First-principles data

1. NH₂/H-terminated Si(100)-(2×1) (one of each per dimer, all NH₂ on the same side of the dimer row), band of the antisymmetric N-H stretch of NH2 bonded to Si (2 modes per cell) at the reacting site after the step N-H* + HfCl4 → N-HfCl3* + HCl, slab model with a cell area of 1.2 nm²: PBEsol (remark: the product may have lower forms) mean length of the stretching bonds 1.022 Å
2. HF-induced splitting of Ga(OH)₂(H₂O)-OGa(OH)₂(H₂O) (Ga₂O₃ model cluster) at its Ga–O bond with H₃O⁺ as co-reactant under aqueous conditions, via initial addition of the incoming ligand to the metal, 1 M etchant as a preformed complex, 3 added explicit waters: ωB97M-V/C-PCM//B3LYP-D4 (remark: this method missed its lab check; includes the metal's uptake of water; the metal may hold too few waters; forms with a further bridge, which can be much lower, were left out) Gibbs energy of the reactant complex relative to the separated reactants (25 °C) -39.7 kJ/mol, Gibbs energy of the first transition state relative to the separated reactants (Ga-F forms, 25 °C) -21.8 kJ/mol, Gibbs energy of the intermediate relative to the separated reactants (with the bond whole and a new group other than water on the metal, 25 °C) -109.7 kJ/mol, Gibbs energy of the second transition state relative to the separated reactants (Ga-O breaks and H transfer, 25 °C) -48.9 kJ/mol, Gibbs energy of the product complex relative to the separated reactants (25 °C) -59.3 kJ/mol
3. the gas-phase oxidative addition RhCl(PF3) + N2H4 → Rh(NH2)2Cl(PF3): transition-state theory with Eckart tunneling on PW6B95-D3(BJ)//ωB97X-D3(BJ) (remark: the same calculation in ωB97M-V missed its lab check on rates; needs a change of spin, so may be far slower; may be far slower at low pressure; a path in another spin may be far faster) log10 of the rate constant in cm³ molecule⁻¹ s⁻¹ (100 °C, triplet path, high-pressure limit) -20.9, log10 of the rate constant in cm³ molecule⁻¹ s⁻¹ (200 °C, triplet path, high-pressure limit) -19.5, log10 of the rate constant in cm³ molecule⁻¹ s⁻¹ (300 °C, triplet path, high-pressure limit) -18.5, log10 of the rate constant in cm³ molecule⁻¹ s⁻¹ (400 °C, triplet path, high-pressure limit) -17.8
4. the gas-phase dissociation NbF5(NH3) → NbF5 + NH3: ωB97M-V//ωB97X-D3(BJ) (remark: not checked against measurements) bond dissociation energy at 0 K 1.19 eV
5. the gas-phase dissociative ionization e⁻ + BMe(OH)2 → B(OH)2 + CH3⁺ + 2 e⁻: PBE0-D3(BJ)//ωB97X-D3(BJ) (remark: not checked against measurements) thermochemical threshold energy at 0 K 14.36 eV
6. reaction Ta((CH3)3CN)* → Ta(CH3C(CH2)(CH3)N)* + H* on Al-terminated Al3Ta(110): rev-vdW-DF2 (remark: this method missed its lab check; the barrier may be too low, as DFT didn't follow the whole path) activation barrier from the adsorbed reactant 0.89 eV
7. aqueous cleavage of the Si-H bond of Si(OSiH3)3-H (a cluster model of silicon's native oxide) by HF with H3O⁺, 3 additional explicit water molecules, 1 M preassociated etchant, associative pathway: PBE0-D3(BJ)/SMD//B3LYP-D4 (remark: this method missed its lab check) Gibbs energy barrier at 25 °C (largest rise from the reactants or any minimum reached first) 97.6 kJ/mol, log10 of the Eyring rate per bond in s⁻¹ (25 °C, 1 mol/L of preassociated etchant) -4.3
8. an antiparallel bilayer of GaS in AbbA CbbC stacking, sites lettered from the bottom, anions in capitals: optB86b-vdW (remark: not checked against measurements; sensitive to the choice of valence shells) energy relative to AbbA BaaB stacking -0.44 meV per unit cell, interlayer spacing between the facing atomic planes 3.104 Å
9. a-InGaZnO (In:Ga:Zn = 2:1:1), O vacancy (charge +1; the missing O was bonded to 3 In and 1 Zn; nearest metals In at 1.9 Å, Zn at 2.2 Å, In at 2.3 Å, In at 2.4 Å and Ga at 3.3 Å): HSE06 on r2SCAN geometries (remark: not checked against measurements; a learned potential made the glass; this form is never the stable one in HSE06) standard deviation of the whole ESR pattern from In, Ga and H hyperfine splittings 312.5 mT, standard deviation of the whole ESR pattern from In, Ga and H hyperfine splittings (without the nucleus that adds most) 59.1 mT, participation ratio of the spin (as a share of a cell of about 170 atoms) 0.043
10. a-Al₂O₃ (7.2 OH/nm²), F atom (bonded to Cl; one of 2 alike) of intact adsorbed ClF3, at a coverage of 0.90/nm²: r2SCAN ΔSCF on r2SCAN+rVV10 geometries (remark: not checked against measurements; one small patch, and a learned potential made the glass; the surface is metastable, as it has a lower form; at best metastable, as a reacted form is lower; less sure, as electrons probably drifted into a level that the hole pulls down) core-level F 1s binding-energy shift (relative to F bonded to Cl in gaseous ClF3, 1.71 Å from its heavy neighbour) -1.57 eV, final-state (screening) part of the F 1s shift (relative to F bonded to Cl in gaseous ClF3, 1.71 Å from its heavy neighbour) -1.75 eV
11. gas-phase dissociative ionization e⁻ + Ru(NMe2) → Ru⁺ + NMe2 + 2 e⁻: ωB97M-V//ωB97X-D3(BJ) (remark: not checked against measurements; an atom's spin-orbit lowering may be too small) thermochemical threshold energy at 0 K 9.21 eV
12. gaseous GaF3(NCMe), name: (acetonitrile)trifluorogallium: ωB97M-V//ωB97X-D3(BJ) F 2p share of the orbital emptied by vertical ionization 100 %, root-mean-square radius of the orbital emptied by vertical ionization 1.9 Å
13. single iridium atom on the (100) face of copper: RPBE (remark: the same calculation in r2SCAN+rVV10 missed its lab check on barriers) hopping diffusion barrier in the easiest direction 1.103 eV, barrier for exchange with a surface atom 0.593 eV
14. a-HfO₂ (6.7 OH/nm²), reaction O-H* + Hf(NMe2)4 → O-Hf(NMe2)3* + HNMe2 (Hf(NMe2)4 = tetrakis(dimethylamido)hafnium) at a full inhibitor layer of (diethylamino)trimethylsilane (bound by SiMe3(NEt2) + H* → SiC3H9* + C4H11N; 2.5 per nm²), 1.19 nm² supercell, gas pressure 10 Pa: transition-state theory on r2SCAN+rVV10 (remark: not checked against measurements; a surface atom is drawn up, over an unknown barrier; one patch of a glass that a learned potential made; the top may be a constrained point on the way into the layer; with estimated vibrations) log10 of the reverse rate constant in s⁻¹ (250 °C) 5.1
15. lutetium monosilicide (LuSi) (space group Cmcm, orthorhombic), 0.2 atomic percent excess lutetium: RPBE + dilute-defect thermodynamics (remark: the same calculation in r2SCAN missed its lab check on diffusion in compounds) effective activation energy at 300 °C of diffusion by the Lu vacancy, formation plus migration (along a) 5.57 eV, effective activation energy at 300 °C of diffusion by the Lu antisite-vacancy pair, formation plus migration (along a) 3.12 eV, effective activation energy at 300 °C of diffusion by the Lu interstitial, formation plus migration (along a) 5.76 eV, effective activation energy at 300 °C of diffusion by the Si interstitial, formation plus migration (along a) 6.08 eV
16. F on O's site in amorphous Ga-Zn oxide (Ga:Zn = 1:5), charge -1, as a fluoride ion, with two electrons trapped near it, with F bonded to Zn at 1.96 Å, Ga at 2.08 Å: r2SCAN (remark: a learned potential made the glass) highest harmonic wavenumber of the defect's atoms, with the host held 408 cm-1, Bader charge of that F -0.81 e
17. free pair of neutral bromine and bismuth atoms, lowest state found, impact parameter b = 0, vs. Ecm: scalar-relativistic LDA (remark: not checked against measurements) distance of closest approach (at 300 eV) 0.968 Å, distance of closest approach (at 1000 eV) 0.718 Å, distance of closest approach (at 3000 eV) 0.521 Å
18. elementary step H₂O* + Cl* ⟶ HCl* + OH* on Cl-precovered Rh(111) at 6.0 Cl per nm², periodic surface cell of 1.01 square nanometres: r2SCAN+rVV10//rev-vdW-DF2 (remark: the same calculation in rev-vdW-DF2 missed its lab check on clean surfaces' barriers; the barrier may be too high, as the path starts above the reactants' lowest state; the slab's lower magnetic state isn't used; the clean surface's value is doubtful) energy of the transition state less that on the clean surface, both relative to the gas 0.57 eV
19. Mo(CH2CHCH2)Cp(CO)2 adsorbed on Mo(321): detailed balance with unit sticking on rev-vdW-DF2 (remark: this method missed its lab check on binding energies; some starts fell apart, so it may be short-lived) log10 of the desorption rate constant in s⁻¹ (200 °C) -42.1, log10 of the desorption rate constant in s⁻¹ (300 °C) -31.1, log10 of the desorption rate constant in s⁻¹ (400 °C) -23.4
20. a-InGaZnO₄ model prepared by cooling at 270 K/ps, O atom (of a hydroxyl; neighbours In at 2.17 Å (which has 6 O), In at 2.19 Å (3 O); H at 1.048 Å; 1.05 Å from the defect) at interstitial H (charge -1; as a hydroxyl; nearest metals Ga at 2.2 Å, In at 2.6 Å, In at 2.6 Å, Zn at 2.9 Å and In at 3.4 Å): HSE06 ΔSCF on r2SCAN geometries (remark: a learned potential made the glass; it may ionize in a larger cell; metals trap two of the electrons, and in HSE06 such forms are almost never as stable as charge +1; without the cell's charged background, about 0.2 eV higher per unit of positive charge) core-level O 1s binding-energy shift (relative to its element's mean in the defect-free film) -0.04 eV
21. bare RuAl(110), C atom (in C4F3; bonded to 2 C, and to Ru of the surface) of reacted hexafluorobutadiene (split into 3 × F (on Al and Ru) and C4F3 (on Al and Ru)), coverage 1.00 per nm²: RPBE ΔSCF on r2SCAN+rVV10 geometries (remark: not checked against measurements; other products may be lower) core-level C 1s binding-energy shift (relative to C bonded to 2 C and F in gaseous C4F6, after adding the adsorbate-free surface's work function) -5.00 eV
22. hydrolysis of SiF₃–OSiH₃ (a cluster mimicking SiO₂) at the Si–O bond promoted by H₃PO₄(aq), associative pathway, 3 additional explicit waters, etchant concentration 1 mol/L: PBE0-D3(BJ)/SMD//B3LYP-D4 (remark: this method missed its lab check) Gibbs energy of the product complex relative to the separated reactants (25 °C) 28.2 kJ/mol
23. gas-phase ion-pair formation e⁻ + Si(OMe)3(OEt) → Si(OMe)2(OEt)⁺ + OCH3⁻ + e⁻: r2SCAN-D4//ωB97X-D3(BJ) (remark: not checked against measurements) thermochemical threshold energy at 0 K 9.68 eV
24. amorphous Si3N4 with 4.3 NH2 and 4.3 NH per nm², carrying the product of N-H* + Ru(EtCp)(dmpd) → N-Ru(EtCp)* + Hdmpd, H2 adsorbed, 1.16 nm² periodic slab model: r2SCAN+rVV10 (remark: includes a rearrangement of the surface; one patch of a glass that a learned potential made; the precursor's own reaction is doubtful; the reference surface relaxed to a lower form; the slab has a lower form) shortest distance from the molecule's H to the surface's Ru 1.71 Å, elongation of the molecule's most stretched H-H bond on adsorption 18 %, net Bader charge of the adsorbed molecule -0.05 e